When a film of cubic KHgF₃ (100) on cubic Si (111), coincidence cell 4 is calculated with r2SCAN+rVV10, the W_sep is 3.24 J m-2, the minimum interfacial distance is 1.63 Å and the interface dipole barrier is -0.366 eV. We ran r2SCAN+rVV10 on a film of fluorite-type NiSi₂ (111) on hexagonal Ru (101̄0), coincidence cell 4 and found that its W_sep is 4.18 J m-2, its minimum interfacial distance is 2.23 Å and its junction contact potential is -0.0644 eV. When a film of hexagonal GdInO₃ (101̄0) on cubic GaN (100) is calculated with r2SCAN+rVV10, the W_sep is 3.06 J m-2, the minimum interfacial distance is 1.80 Å and the interface dipole barrier is -0.255 eV. We ran r2SCAN+rVV10 on a film of rhombohedral NaInSe₂ (112̄0) on tetragonal CuInSe₂ (110), coincidence cell 2 and found that its W_sep is 0.846 J m-2, its minimum interfacial distance is 2.48 Å and its interface dipole barrier is -0.603 eV.